DFT results

[PBE] corundum-type Ti₂O₃ [R3̄c, no. 167]: shear modulus = 87 GPa, elastic modulus = 229 GPa; vs measured: shear modulus 94.5 GPa
[r2SCAN] Au₂InGa₂ intermetallic [P6₃/mmc, no. 194]: shear modulus = 23 GPa, elastic modulus = 64 GPa
[r2SCAN+rVV10] UAsTe [I4/mmm]: shear modulus = 48 GPa, elastic modulus = 119 GPa
[r2SCAN] GdIr intermetallic [Cmcm, no. 63]: shear modulus = 35 GPa, elastic modulus = 95 GPa
[PBE] Ti4ON3 [Pm-3m]: shear modulus = 163 GPa, elastic modulus = 405 GPa
[r2SCAN] WIrB₄ (tungsten iridium boride) [Pmma, no. 51]: shear modulus = 217.4 GPa, elastic modulus = 531 GPa
[r2SCAN+rVV10] RbNaCrO₄ (rubidium sodium chromium oxide) [P6₃, no. 173]: shear modulus = 10 GPa, elastic modulus = 28 GPa
[r2SCAN] TiVB₄ (titanium vanadium boride) [R3̄m, no. 166]: shear modulus = 256 GPa, elastic modulus = 581 GPa
[PBE] Li2NH [Pnma]: shear modulus = 30.4 GPa, elastic modulus = 72 GPa
[r2SCAN] YCuSi (yttrium copper silicide) [P6₃/mmc, no. 194]: shear modulus = 61.5 GPa, elastic modulus = 153 GPa
[PBE] PrRhIn intermetallic [P6̄2m, no. 189], spin-unpolarized: shear modulus = 30 GPa, elastic modulus = 80 GPa
[r2SCAN+rVV10] BiPd₃O₄ (bismuth palladium oxide) [Pm3̄n, no. 223]: shear modulus = 31 GPa, elastic modulus = 88 GPa
[r2SCAN+rVV10] RbZnSb (rubidium zinc antimonide) [P6₃/mmc, no. 194]: shear modulus = 21 GPa, elastic modulus = 50.9 GPa
[r2SCAN] V₂CrIr₄Zn intermetallic [P4/mmm, no. 123]: shear modulus = 121 GPa, elastic modulus = 316 GPa
[r2SCAN] Np₂Ni₂Sn intermetallic [P4/mbm, no. 127]: shear modulus = 33 GPa, elastic modulus = 88 GPa
[PBE] C1 Fe2 Nd1 Si1 [Cmcm, no. 63], spin-unpolarized: shear modulus = 89 GPa, elastic modulus = 225 GPa